Simulation summary

CdAuRbS2 [Pcca] / r2SCAN+D4+SOC (remark: doubtful: it includes the strain energy of another functional's geometry) / heat of formation -0.87 eV/atom
Ni4RhCoSi6 [I4/mmm] / RPA@r2SCAN / heat of formation -0.19 eV/atom